Crystal & Space group & Theory & Result \\
\hline
Ba4TiRe2O12 & R-3m & r²SCAN+U & dNN(Re–O) 1.83 Å; dNN(Ti–O) 2.01 Å; dNN(Ba–O) 2.75 Å \\
triclinic Rb4PdP2Se8 & P-1 & r²SCAN+rVV10 & dNN(P–Se) 2.17 Å; dNN(Pd–Se) 2.46 Å; dNN(Rb–Se) 3.36 Å \\